First-principles data

Within HSE06 hybrid DFT, the point defect Fe_{Mo} (site 3 of 4) in Hf2Mo2C3Si (#156) (25% Fe doping) is found to have a density of states within about 0.4 eV of the Fermi level of 0.277 states/eV per atom. Within GGA-PBEsol, the (010) surface of Ag5Al (Cmmm) (6.0 Å film) (remark: doubtful) is found to have a work function of 4.46 eV. Within GGA-PBEsol, the (11-20) surface of CuInS2 (R3m) (7.8 Å film) is found to have an ionization energy of 4.87 eV. When CuInS2 (I-42d) is measured, the ionisation energy is 5.05 eV. a (110)-oriented ZrTiPd surface (#123) (d_slab = 9.0 Å) was studied in r2SCAN+D3(BJ)-ATM, where its work function equals 3.82 eV. Within r2SCAN+D3(BJ), the point defect Au_{As}× in K3Au3As2 (#166) (vs. pure elements, 32 atoms/cell) (remark: doubtful: it includes the strain energy of another functional's geometry) is found to have a defect formation energy of 1.81 eV. MgCu2SiS2TeSe (#8) was studied in GGA-PBEsol, where its transverse speed of sound in a polycrystal equals 2.357 km/s and its elastic Debye temperature equals 285.7 K. Within GGA-PBEsol, Co2NiCu3 (#156) is found to have a transverse speed of sound in a polycrystal of 2.853 km/s and an elastic Debye temperature of 430.0 K. Sb substituting for Nb in a sheet of HfNb2Se6 (1 in 6) was studied in optB88-vdW, where its density of states within about 0.4 eV of the Fermi level equals 0.408 states/eV per atom. Within PET-MAD-S 1.6 (machine-learned potential), the point defect Sn_{S}× (next to 1 Pb and 5 Sn) in PbSn4S5 (#79) (vs. pure elements, 30 atoms/cell) is found to have a defect formation energy of 1.89 eV. Mg2HfO4 (#12) was studied in SevenNet-0 (machine-learned potential), where its volume equals 13.1 Å³/atom. Within GGA-PBEsol, the point defect Zn_{Al} (site 1 of 2) in In2Ga2Al3Sb7 (#44) (1 of 6 replaced) is found to have a substitution energy of 0.45 eV. The point defect Ti_{Al} (next to 1 Cl) in ordered AlTeCl0.5I0.5 (#8) (1 of 12 replaced) was studied in rVV10, where its substitution energy equals 0.17 eV. Within WC, Sc6CoNiIn4 (#139) is found to have a density of states within about 0.4 eV of the Fermi level of 0.733 states/eV per atom. Within HISS, a film with its surfaces parallel to the (100) planes of Mg3Hf2TiN6 (thickness ≈ 13 Å, indices referred to the ordered cell, Zn substituted for the outermost Mg) is found to have an ionization energy of 4.94 eV. a (11-20)-oriented LiCaGaF6 surface (#149) (d_slab = 5.1 Å) was studied in PBEsol+D3(BJ) (remark: doubtful: it includes the strain energy of another functional's geometry), where its surface energy equals 0.87 J/m2. neptunium dodecaboride (NpB12) (#225) was studied in HSEsol, where its density of states within about 0.4 eV of the Fermi level equals 0.093 states/eV per atom, its spin polarisation near the Fermi level equals -13.25 % and its largest spin moment on one atom equals 2.926 μB. Within r2SCAN+SOC, a (001)-oriented Ti2TaSi6 surface (#21) (d_slab = 13.1 Å) is found to have a density of states within about 0.2 eV of the Fermi level of 0.489 states/eV per atom. Within r2SCAN+rVV10, the point defect Sn_{Al} in Mo3Al2C (#213) (1 of 16 replaced) (remark: doubtful: the cells may differ in a second way, such as a distortion that only some of them made, so their differences needn't come from the stated change) is found to have a density of states within about 0.4 eV of the Fermi level of 0.608 states/eV per atom. Ca2Rh2As (#2) was studied in WC, where its density of states within about 0.4 eV of the Fermi level equals 0.376 states/eV per atom. The point defect Zr_{W} (11-fold site) in WAl3 (#12) (6.25% Zr doping) was studied in r2SCAN meta-GGA, where its lattice constant a equals 16.37 Å, its lattice constant b equals 3.640 Å, its lattice constant c equals 8.303 Å, its mean distance from the doped site to its 11 nearest neighbours equals 2.820 Å and its change in volume per atom equals 0.924 %. The point defect In_{W} in a sheet of ordered W0.5Mo0.5S0.5Se1.5 (1 of 6 replaced) was studied in GGA-PBEsol (remark: doubtful), where its substitution energy equals 4.47 eV. A neutral Se vacancy in Sc2AsSe (P4/mmm) (32-atom cell, from the pure elements) was studied in r2SCAN+SOC (remark: doubtful: it includes the strain energy of another functional's geometry), where its defect formation energy equals 4.29 eV. The point defect v_{V}× (next to 2 Rh and 6 V) in V7Rh (#229) (32-atom supercell) was studied in r2SCAN meta-GGA, where its mean outward shift of the defect site's first shell of neighbours equals -0.057 Å and its largest shift of a host atom equals 0.064 Å. Within optB86b-vdW, the point defect Zr_{La} in LaAuS2 (#57) (1 of 8 replaced) (remark: doubtful: it includes the strain energy of another functional's geometry) is found to have a substitution energy of 2.81 eV.